formula & method & remark & φBn [eV] & φBp [eV] \\
\hline
Sr5Ge3–SiGe (001) interface & r2SCAN with HSE06 band edges & - & 0.277 & 0.757 \\
Ti (10-10) on top of AgScO2 (01-12) & r2SCAN+rVV10 with HSE06 band edges & this method failed a lab check: a barrier's change between two metals on one substrate & 0.707 & 2.81 \\